{"formula": "gaseous GaH2(OH2)", "case": "name: aquadihydridogallium", "xc": "ωB97X-D3(BJ)", "centre-to-ligand Ga–H distance [Å]": 1.596, "Ga-O internuclear distance [Å]": 2.274, "angle subtended at Ga by two H atoms [deg]": 119, "angle between the Ga–H and Ga–O bonds [deg]": 92}
{"formula": "hexagonal MoP", "sg": "P-6m2, No. 187", "case": "self-supporting film (orientation (10-10), thickness 1.68 nm), 12 atomic layers thick, inequivalent surfaces, P termination on top", "xc": "r2SCAN meta-GGA", "separation of atomic planes 1 and 2 from the top after relaxation [Å]": 1.033, "separation of atomic planes 2 and 3 from the top after relaxation [Å]": 1.820, "separation of atomic planes 3 and 4 from the top after relaxation [Å]": 0.929}